DFT results

Formula, Space group, Functional, Calculated absorption edge offset above Eg [eV], Direct absorption onset at α = 10 μm⁻¹ [eV], Direct absorption coefficient at 589 nm [per μm], Photovoltaic efficiency limit of a 0.5 μm film from direct optical transitions [%]
SrMgSi2P4, "I-4, No. 82", r2SCAN shifted to the HSE06 gap, 0.31, 2.56, 0.98, 20.0
SrNpVO6, "P312, No. 149", r2SCAN shifted to the HSE06 gap, 0.11, 2.64, 0.00, 11.9
BiInTe3, "P21/m, No. 11", r2SCAN+rVV10 shifted to the HSE06 gap, 0.43, 1.75, 24, 17.3
SrAgSbTe3, P21/m, r2SCAN+rVV10 shifted to the HSE06 gap, 0.37, 1.83, 18, 22.7